Compound & Case & Method & Remark & Hirshfeld partial charge on tantalum [e] & Ta Hirshfeld spin population \\
\hline
gaseous TaO(OH)(OtBu)2⁻ & doublet, in loosely held pieces, anion of: bis(tert-butoxo)(hydroxo)oxotantalum & ωB97X-D3(BJ) & the ion is at best metastable & 0.71 & 0.01 \\